Simulation summary

diffusion of the N vacancy along the Σ5 (310)[001] symmetric tilt grain boundary in rock-salt ZrN was studied in PBEsol (remark: not checked against measurements), where its migration barrier (along [001]) equals 2.32 eV, its migration barrier (along [1-30]) equals 2.61 eV, its migration barrier in the easiest direction minus the bulk's equals -1.30 eV and its migration barrier in the easiest direction minus the bulk's, plus the segregation energy equals -1.75 eV.

Vacancy-mediated migration of platinum in ruthenium silicide RuSi (Pm-3m, No. 221) (substituting for Ru, as a complex with a vacant Ru site) was studied in optB86b-vdW on r²SCAN geometries (remark: not checked against measurements; an upper bound; activation energies built on it missed their lab check), where its migration barrier (in all three dimensions) equals 3.79 eV and its top of the highest hop in which the guest moves (above the lowest guest-vacancy pair) equals 2.70 eV.

Within PBEsol on r²SCAN geometries, vacancy-mediated migration of cadmium in molybdenum phosphide MoP (P-6m2, No. 187) (substituting for Mo, as a complex with a vacant Mo site) (remark: not checked against measurements; a structure wasn't relaxed in its final electronic state; a saddle isn't fully relaxed; activation energies built on it missed their lab check) is found to have a migration barrier (within the (001) plane) of 4.10 eV, a upper bound on the migration barrier (in all three dimensions) of 5.84 eV and a top of the highest hop in which the guest moves (above the lowest guest-vacancy pair) of 0.60 eV.

Within RPBE on r²SCAN geometries, nickel hopping between interstitial positions in tantalum nitride Ta4N5 (I4/m, No. 87) (remark: not checked against measurements) is found to have a migration barrier (along [001]) of 4.74 eV, a upper bound on the migration barrier (in all three dimensions) of 4.76 eV and a solution energy at the highest saddle (against bulk Ni) of 6.94 eV.

Within RPBE, diffusion of the pair of substitutional S and a vacancy on Sc sites along the Σ5 (210)[001] symmetric tilt grain boundary in L12 Al3Sc (remark: not checked against measurements; a path might leave an antisite behind; may depend on the cell's width; a lower path may exist) is found to have a migration barrier (along [001]) of 1.54 eV, a migration barrier in the easiest direction minus the bulk's of -1.16 eV and a migration barrier in the easiest direction minus the bulk's, plus the segregation energy of -2.31 eV.

Within r2SCAN, vacancy-mediated migration of rhodium in nickel silicide Ni3Si (Pm-3m, No. 221) (substituting for Ni, as a complex with a vacant Ni site) (remark: not checked against measurements; an upper bound; activation energies built on it missed their lab check) is found to have a migration barrier (in all three dimensions) of 1.16 eV and a top of the highest hop in which the guest moves (above the lowest guest-vacancy pair) of 1.13 eV.

Vacancy-mediated migration of gold in Os (P63/mmc, No. 194) (substituting for Os, as a complex with a vacant Os site) was studied in RPBE on r²SCAN geometries (remark: not checked against measurements), where its migration barrier (within the (001) plane) equals 2.99 eV, its upper bound on the migration barrier (in all three dimensions) equals 3.20 eV, its top of the highest hop in which the guest moves (above the lowest guest-vacancy pair) equals 1.66 eV and its solute-vacancy binding energy (positive if they attract) equals 0.61 eV.

Within PBEsol, iron hopping between interstitial positions in rutile GeO2 (path: the lowest for long-range travel along one line, charge +2) (remark: a change of spin could lower the barrier; not checked against measurements) is found to have a migration barrier of 1.02 eV and a migration volume (positive if pressure raises the barrier) of 2.8 Å³.